First-principles data

| compound | space group | case | functional | result |
|---|---|---|---|---|
| (001)-oriented monoclinic NiCo4 surface | C2/m | t_film = 10.5 Å | PBEsol | total magnetic moment per atom 1.48 Bohr magnetons per atom |
| (101)-oriented tetragonal Mo5W4Zr surface | P4/mmm | t_film = 12.4 Å | PBEsol | surface energy per unit area 3.53 J m-2 |